When SnCs2Br2Cl2I2 in Fmmm, #69 is calculated with r2SCAN, the mixing energy relative to Cs2SnBr4I2 and Cs2SnCl4I2 in the I4/mmm structure is 2.806 meV per atom.